First-principles data

crystal; symmetry; system; method; remark; result
chalcopyrite CdSiAs₂; -; n-type carriers; HSE06+SOC; -; "Seebeck coefficient (1e+18 cm⁻³ doping, 300 K) -191 μV/K; Seebeck coefficient (1e+19 cm⁻³ doping, 300 K) -61 μV/K; Seebeck coefficient (1e+20 cm⁻³ doping, 300 K) -56 μV/K"
Bi₃O₅; P1̄; p-type carriers; HSE06+SOC; -; "Seebeck coefficient (1e+18 cm⁻³ doping, 300 K) 654 μV/K; Seebeck coefficient (1e+19 cm⁻³ doping, 300 K) 456 μV/K; Seebeck coefficient (1e+20 cm⁻³ doping, 300 K) 262 μV/K; Seebeck coefficient (1e+21 cm⁻³ doping, 300 K) 91 μV/K"
CaYAgSe3; P21/m; holes; HSE06+SOC; -; "Seebeck coefficient (1e+18 cm⁻³ doping, 300 K) 519 μV/K; Seebeck coefficient (1e+19 cm⁻³ doping, 300 K) 323 μV/K; Seebeck coefficient (1e+20 cm⁻³ doping, 300 K) 145 μV/K; Seebeck coefficient (1e+21 cm⁻³ doping, 300 K) 18 μV/K"
rock-salt SnTe; Fm3̄m; p-type carriers; r2SCAN+SOC; The undoped crystal's own electrons and holes change the coefficient by 10 μV/K or more up to 10¹⁸ per cm³ at 300 K, up to 10¹⁹ at 600 K and up to 10²⁰ at 900 K, and the second set's often at heavier doping and lower temperature too. Those values hang on the gap, and on giving electrons and holes the same relaxation time. r2SCAN usually makes a gap too narrow. HSE06 gives these bands a gap of 0.06 eV; "Seebeck coefficient (1e+18 cm⁻³ doping, 300 K) 239 μV/K; Seebeck coefficient (1e+19 cm⁻³ doping, 300 K) 125 μV/K; Seebeck coefficient (1e+20 cm⁻³ doping, 300 K) 75 μV/K; Seebeck coefficient (1e+21 cm⁻³ doping, 300 K) 32 μV/K"
BaMgAs₂; Fmm2; n-type carriers; HSE06+SOC; -; "Seebeck coefficient (1e+18 cm⁻³ doping, 300 K) -180 μV/K; Seebeck coefficient (1e+19 cm⁻³ doping, 300 K) -142 μV/K; Seebeck coefficient (1e+20 cm⁻³ doping, 300 K) -38 μV/K"
AlF3; Pm-3m; electrons; HSE06+SOC; -; "Seebeck coefficient (1e+18 cm⁻³ doping, 300 K) -418 μV/K; Seebeck coefficient (1e+19 cm⁻³ doping, 300 K) -226 μV/K; Seebeck coefficient (1e+20 cm⁻³ doping, 300 K) -75 μV/K"
Ba₃Sb₂O; Pbam; p-type carriers; HSE06+SOC; -; "Seebeck coefficient (1e+18 cm⁻³ doping, 300 K) 532 μV/K; Seebeck coefficient (1e+19 cm⁻³ doping, 300 K) 338 μV/K; Seebeck coefficient (1e+20 cm⁻³ doping, 300 K) 168 μV/K; Seebeck coefficient (1e+21 cm⁻³ doping, 300 K) 35 μV/K"
wurtzite-stannite Cu₂ZnSiSe₄; -; p-type carriers; r2SCAN+SOC; The undoped crystal's own electrons and holes change the coefficient by 10 μV/K or more up to 10¹⁸ per cm³ at 900 K, and the second set's often at heavier doping and lower temperature too. Those values hang on the gap, and on giving electrons and holes the same relaxation time. r2SCAN usually makes a gap too narrow. HSE06 gives these bands a gap of 1.64 eV; "Seebeck coefficient (1e+18 cm⁻³ doping, 300 K) 473 μV/K; Seebeck coefficient (1e+19 cm⁻³ doping, 300 K) 280 μV/K; Seebeck coefficient (1e+20 cm⁻³ doping, 300 K) 120 μV/K; Seebeck coefficient (1e+21 cm⁻³ doping, 300 K) 55 μV/K"
TiSnO4; I41md; holes; HSE06+SOC; -; "Seebeck coefficient (1e+18 cm⁻³ doping, 300 K) 561 μV/K; Seebeck coefficient (1e+19 cm⁻³ doping, 300 K) 364 μV/K; Seebeck coefficient (1e+20 cm⁻³ doping, 300 K) 177 μV/K; Seebeck coefficient (1e+21 cm⁻³ doping, 300 K) 51 μV/K"
ZnCrO₄; Cmcm; p-type carriers; HSE06+SOC; -; "Seebeck coefficient (1e+18 cm⁻³ doping, 300 K) 539 μV/K; Seebeck coefficient (1e+19 cm⁻³ doping, 300 K) 342 μV/K; Seebeck coefficient (1e+20 cm⁻³ doping, 300 K) 160 μV/K; Seebeck coefficient (1e+21 cm⁻³ doping, 300 K) 65 μV/K"
Ba₃SrCa₂Te₆; C2/m; n-type carriers; r2SCAN+SOC; -; "Seebeck coefficient (1e+18 cm⁻³ doping, 300 K) -487 μV/K; Seebeck coefficient (1e+19 cm⁻³ doping, 300 K) -292 μV/K; Seebeck coefficient (1e+20 cm⁻³ doping, 300 K) -120 μV/K; Seebeck coefficient (1e+21 cm⁻³ doping, 300 K) -29 μV/K"
Ag₂GeO₃; P2₁2₁2₁; n-type carriers; r2SCAN+SOC; The undoped crystal's own electrons and holes change the coefficient by 10 μV/K or more up to 10¹⁸ per cm³ at 600 K and up to 10¹⁹ at 900 K, and the second set's often at heavier doping and lower temperature too. Those values hang on the gap, and on giving electrons and holes the same relaxation time. r2SCAN usually makes a gap too narrow. HSE06 gives these bands a gap of 1.29 eV; "Seebeck coefficient (1e+18 cm⁻³ doping, 300 K) -420 μV/K; Seebeck coefficient (1e+19 cm⁻³ doping, 300 K) -226 μV/K; Seebeck coefficient (1e+20 cm⁻³ doping, 300 K) -69 μV/K"
langasite-type Sr₃Al₃NbSi₂O₁₄; -; n-type carriers; HSE06+SOC; The electrons are so heavy that they may hop rather than move in bands, which the calculation assumes; "Seebeck coefficient (1e+18 cm⁻³ doping, 300 K) -778 μV/K; Seebeck coefficient (1e+19 cm⁻³ doping, 300 K) -579 μV/K; Seebeck coefficient (1e+20 cm⁻³ doping, 300 K) -380 μV/K; Seebeck coefficient (1e+21 cm⁻³ doping, 300 K) -176 μV/K"
AgScF₄; P2₁/c; n-type carriers; r2SCAN+SOC; -; "Seebeck coefficient (1e+18 cm⁻³ doping, 300 K) -437 μV/K; Seebeck coefficient (1e+19 cm⁻³ doping, 300 K) -244 μV/K; Seebeck coefficient (1e+20 cm⁻³ doping, 300 K) -86 μV/K"
BS₂; P2₁/c; n-type carriers; r2SCAN+SOC; -; "Seebeck coefficient (1e+18 cm⁻³ doping, 300 K) -638 μV/K; Seebeck coefficient (1e+19 cm⁻³ doping, 300 K) -442 μV/K; Seebeck coefficient (1e+20 cm⁻³ doping, 300 K) -262 μV/K; Seebeck coefficient (1e+21 cm⁻³ doping, 300 K) -130 μV/K"
Sr₃ZnO₄; Cmmm; p-type carriers; HSE06+SOC; -; "Seebeck coefficient (1e+18 cm⁻³ doping, 300 K) 644 μV/K; Seebeck coefficient (1e+19 cm⁻³ doping, 300 K) 447 μV/K; Seebeck coefficient (1e+20 cm⁻³ doping, 300 K) 264 μV/K; Seebeck coefficient (1e+21 cm⁻³ doping, 300 K) 129 μV/K"